Computed values

DFT-PBEsol gives beta-GaHO2 (Pmn21, orthorhombic) (+1% (001) biaxial strain) a strain energy Es of 1.645 meV per atom and an average in-plane stress (σxx + σyy)/2 (tensile > 0) of 3.263 GPa.